Calculated properties

- a-HfO2 functionalized with OH at 6.7 groups/nm², surface Hf atom (bonded to 6 O, and to N of the adsorbate; 1.5 Å below the adsorbate-free surface's top heavy atom) beside the adsorbed product of the step O-H* + Ta(NMe2)5 → O-Ta(NMe2)4* + HNMe2, surface coverage 0.84 nm⁻²: r2SCAN ΔSCF on r2SCAN+rVV10 geometries (remark: its lab check passed, but had no case like this; one small patch, and a learned potential made the glass; its calibration, in a metal, may not carry over; the product may have lower forms; less sure for a transition metal in a compound) core-level Hf 4f7/2 binding energy (from the vacuum level of the adsorbate-free surface, calibrated to one measured line) 21.03 eV